Simulation summary

An O atom (bonded to 2 In and 2 Ga; to 1 In and 2 Ga without the defect; 2.80 Å from the defect) at an O vacancy holding one H (charge +1; as H on metal; the missing O was bonded to 1 In and 2 Ga; nearest metals Ga at 2.1 Å, In at 2.5 Å, Ga at 2.6 Å, Ga at 3.2 Å and Ga at 3.4 Å) in amorphous 1:4:1 indium-gallium-zinc oxide was studied in HSE06 on r2SCAN geometries (remark: such values missed their lab check; a learned potential made the glass), where its quadrupole coupling C_Q of ¹⁷O equals 2.37 MHz.

Substitutional iron on the aluminum site in rhombohedral AlLaO3 (space group R-3c) was studied in DD-RSH-CAM (remark: a further charge may be stable; this method missed its lab check), where its highest stable charge equals 3 e and its lowest stable charge equals -1 e.

The reaction Br* + H* → HBr (ligand's removal by adsorbed hydrogen; following HBr → Br* + H*) on Al(111) clean surface (cell cross-section 1.10 nm² parallel to the surface) was studied in RPBE//r2SCAN+rVV10 (remark: not checked against measurements), where its reaction energy (to the separated products) equals 0.80 eV, its reaction energy (to the adsorbed products, before desorption) equals 0.80 eV and its desorption energy of the gaseous product equals 0.00 eV.

Within RPBE//r2SCAN+rVV10, the etch step (*Ge)GeCl3 + F(g) → *Ge• + GeCl3F(g) (F• breaking the last Ge-Ge back bond; once the site has reacted with 2 Cl2) on (2×1)-reconstructed Ge(100) carrying one Cl on every dimer atom (simulation cell with a 1.28 nm² cross-section parallel to the surface) (remark: not checked against measurements; includes the strain of a crowded layer) is found to have an adsorption energy before reaction (negative if bound) of -0.58 eV, a reaction energy (from the separated reactants to the separated products) of -6.12 eV, a reaction energy (from the separated reactants to the adsorbed products, before desorption) of -5.92 eV and a desorption energy of the gaseous product of -0.20 eV.

Within r2SCAN+rVV10, single Pb atom on suspended 1H-MoS2 monolayer with a 21.8° 5-7 tilt grain boundary having Mo-Mo bonds (remark: this method missed its lab check) is found to have a binding energy (at its deepest site, against the free atom, positive if bound) of 3.49 eV, an energy relative to the free atom (at the transition state for passing through) of 1.02 eV, an energy relative to bulk Pb (at its deepest site) of -0.39 eV, an energy relative to bulk Pb (at the transition state for passing through) of 4.12 eV, an energy relative to an adatom on the pristine sheet (at its deepest site) of -2.38 eV and an energy relative to an adatom on the pristine sheet (at the transition state for passing through) of 2.13 eV.

The carbon–arsenic complex (C_As–As_Ga) in AsGa (0 charge state, C_3v configuration) was studied in PBEsol at r2SCAN's lattice, where its bond length C-As (at the defect, 64-site cell, one k-point) equals 2.058 Å.

A surface Mo atom (bonded to 10 Mo, and to O and S of the adsorbate; 0.1 Å above the adsorbate-free surface's top heavy atom; one of 2 alike) beside reacted SO2 (split into 2 × O (on Mo) and S (on Mo)) on clean Mo(110) surface (0.89 nm⁻² coverage) was studied in PBEsol ΔSCF on r2SCAN+rVV10 geometries (remark: other products may be lower), where its core-level Mo 3d5/2 binding energy (from the Fermi level, calibrated to one measured line) equals 227.98 eV and its core-level Mo 3d5/2 binding-energy shift (relative to the substrate's own line) equals 0.09 eV.

Fe2 cluster adsorbed on clean NiAl(110) (lowest-energy flat-lying configuration) was studied in r2SCAN+rVV10, where its shortest Fe-Fe distance within the cluster equals 2.75 Å, its shortest distance to a surface Ni atom equals 2.27 Å, its net Bader charge on the cluster equals 0.06 e, its net Hirshfeld spin moment on the cluster equals 6.6 μB and its adhesion energy against the free cluster frozen in this shape (positive if bound) equals 5.79 eV.